ordered GaTe0.5Se0.5 (space group No. 160) (ε_biax = -3.6% in the (0001) plane) was studied in r²SCAN+D3(BJ), where its cell volume per atom equals 26.0 A^3/atom.